Crystal; System; Functional; Remark; Result
low-density amorphous structure of InGaZnO4 at 4.75 grams per cubic centimetre; "O atom (bonded to 1 In and 3 Zn; 2.73 Å from the defect) at two interstitial H from a split H2 (charge 0; as one H on metal and a hydroxyl; the metals nearest to either H are Zn at 1.9 Å, In at 1.9 Å, Ga at 2.4 Å, In at 2.5 Å and Zn at 3.2 Å)"; HSE06 on r²SCAN geometries; "such values missed their lab check; a learned potential made the glass; the sign means little, as η is near 1"; ¹⁷O C_Q 1.61 MHz
amorphous In-Ga-Zn oxide (In:Ga:Zn = 3:2:1); "O atom (bonded to 2 In and 1 Ga; 3.87 Å from the defect) at an O vacancy (charge 0; the missing O was bonded to 1 In and 2 Ga; nearest metals Ga at 1.5 Å, In at 1.9 Å, Ga at 2.2 Å, Ga at 3.4 Å and Ga at 3.5 Å)"; HSE06 on r²SCAN geometries; "such values missed their lab check; a learned potential made the glass"; ¹⁷O C_Q 3.90 MHz
amorphous In-Zn oxide (In:Zn = 1:2); O atom (bonded to 3 Zn at 1.91 to 2.00 Å), defect-free, quenched sample 4; HSE06 on r²SCAN geometries; "such values missed their lab check; a learned potential made the glass"; ¹⁷O C_Q 2.05 MHz
amorphous InGaZnO_x (In/Ga/Zn molar ratio 2/1/3); "O atom (bonded to 4 Zn; 3.19 Å from the defect) at an O vacancy holding one H (charge -1; as H on metal; the missing O was bonded to 1 In and 3 Zn; nearest metals Zn at 2.0 Å, Zn at 2.2 Å, In at 2.2 Å, Zn at 2.4 Å and Zn at 3.2 Å)"; DFT-r2SCAN; "such values missed their lab check; a learned potential made the glass; it may ionize in a larger cell; metals trap two of the electrons, and in HSE06 such forms are almost never as stable as charge +1"; "¹⁷O C_Q -1.82 MHz; ηQ 0.55"
a-Ga-Zn-O (cation ratio Ga:Zn = 1:1); "O atom (bonded to 2 Ga and 1 Zn; 2.96 Å from the defect) at an O vacancy (charge 0; the missing O was bonded to 2 Ga and 1 Zn; nearest metals Zn at 1.4 Å, Ga at 1.7 Å, Ga at 3.0 Å, Ga at 3.1 Å and Ga at 3.4 Å)"; LAK on r²SCAN geometries; "such values missed their lab check; a learned potential made the glass"; ¹⁷O C_Q 5.49 MHz
amorphous In-Ga-Zn oxide (In:Ga:Zn = 2:3:1); "O atom (bonded to 2 In and 2 Zn; 3.74 Å from the defect) at an O vacancy (charge +2; the missing O was bonded to 1 In and 2 Ga; nearest metals Ga at 1.9 Å, In at 2.0 Å, Ga at 2.2 Å, In at 2.9 Å and Ga at 3.6 Å)"; DFT-r2SCAN; "such values missed their lab check; a learned potential made the glass; includes a lasting rearrangement of the glass"; "¹⁷O C_Q -1.98 MHz; ηQ 0.84"
a-In-Ga-O (cation ratio In:Ga = 1:5); O atom (bonded to 2 In and 2 Ga at 1.88 to 2.31 Å), defect-free, melt-quenched sample 7; DFT-r2SCAN; "such values missed their lab check; a learned potential made the glass"; "¹⁷O C_Q -2.13 MHz; ηQ 0.60"
amorphous InGaZnO_x (In/Ga/Zn molar ratio 1/4/1); "O atom (bonded to 3 Ga and 1 Zn; 3.56 Å from the defect) at an O vacancy holding two H (charge +2; as one H on metal and a hydroxyl; the missing O was bonded to 3 Ga and 1 Zn; nearest metals Ga at 1.8 Å, Ga at 2.0 Å, Ga at 2.4 Å, Zn at 2.7 Å and Ga at 3.5 Å)"; LAK on r²SCAN geometries; "such values missed their lab check; a learned potential made the glass"; ¹⁷O C_Q -2.41 MHz
a-In-Zn-O (cation ratio In:Zn = 1:1); "O atom (bonded to 2 In and 2 Zn; 3.14 Å from the defect) at an O vacancy holding two H (charge 0; as two H on metals; the missing O was bonded to 3 In; nearest metals In at 1.9 Å, In at 2.3 Å, In at 2.4 Å, Zn at 3.2 Å and Zn at 3.3 Å)"; HSE06 on r²SCAN geometries; "such values missed their lab check; a learned potential made the glass; includes a lasting rearrangement of the glass"; ¹⁷O C_Q 1.63 MHz
amorphous InGaZnO_x (In/Ga/Zn molar ratio 1/1/4); "O atom (bonded to 2 In, 1 Ga and 1 Zn; 2.96 Å from the defect) at an O vacancy holding two H (charge +2; as one H on metal and a hydroxyl; the missing O was bonded to 2 In and 2 Zn; nearest metals In at 1.9 Å, Zn at 2.1 Å, Zn at 2.2 Å, Ga at 3.1 Å and In at 3.2 Å)"; DFT-r2SCAN; "such values missed their lab check; a learned potential made the glass"; "¹⁷O C_Q -2.39 MHz; ηQ 0.21"
a-Ga-Zn-O (cation ratio Ga:Zn = 2:1); "O atom (bonded to 2 Ga and 1 Zn; 2.98 Å from the defect) at an O vacancy holding one H (charge +1; as H on metal; the missing O was bonded to 3 Ga; nearest metals Ga at 1.7 Å, Ga at 2.1 Å, Ga at 3.0 Å, Ga at 3.0 Å and Zn at 3.1 Å)"; DFT-r2SCAN; "such values missed their lab check; a learned potential made the glass"; "¹⁷O C_Q 4.01 MHz; ηQ 0.63"
amorphous InGaZnO_x (In/Ga/Zn molar ratio 4/1/1); "O atom (bonded to 3 In; 3.79 Å from the defect) at an O vacancy holding one H (charge +1; as H on metal; the missing O was bonded to 3 In; nearest metals In at 2.1 Å, In at 2.2 Å, In at 2.9 Å, In at 3.7 Å and In at 3.7 Å)"; DFT-r2SCAN; "such values missed their lab check; a learned potential made the glass"; "¹⁷O C_Q 5.44 MHz; ηQ 0.31"
amorphous In-Zn oxide (In:Zn = 5:1); O atom (bonded to 3 In at 2.01 to 2.16 Å), defect-free, quenched sample 5; HSE06 on r²SCAN geometries; "such values missed their lab check; a learned potential made the glass"; ¹⁷O C_Q -3.17 MHz
amorphous InGaZnO_x (In/Ga/Zn molar ratio 10/1/1); "O atom (bonded to 4 In; to 3 In without the defect; 3.73 Å from the defect) at two interstitial H from a split H2 (charge 0; as one H on metal and a hydroxyl; the metals nearest to either H are In at 1.9 Å, In at 2.0 Å, In at 2.5 Å, In at 2.6 Å and In at 2.7 Å)"; DFT-r2SCAN; "such values missed their lab check; a learned potential made the glass"; "¹⁷O C_Q 3.37 MHz; ηQ 0.69"
a-In-Zn-O (cation ratio In:Zn = 2:1); O atom (bonded to 4 In at 2.08 to 2.22 Å), defect-free, melt-quenched sample 6; DFT-r2SCAN; "such values missed their lab check; a learned potential made the glass"; "¹⁷O C_Q 1.74 MHz; ηQ 0.58"
amorphous InGaZnO_x (In/Ga/Zn molar ratio 1/2/1); "O atom (bonded to 1 In, 2 Ga and 1 Zn; 2.86 Å from the defect) at an O vacancy holding two H (charge 0; as two H on metals; the missing O was bonded to 1 In, 1 Ga and 1 Zn; nearest metals Zn at 1.8 Å, Ga at 2.1 Å, In at 2.6 Å, Ga at 3.1 Å and Ga at 3.2 Å)"; HSE06 on r²SCAN geometries; "such values missed their lab check; a learned potential made the glass"; ¹⁷O C_Q 2.75 MHz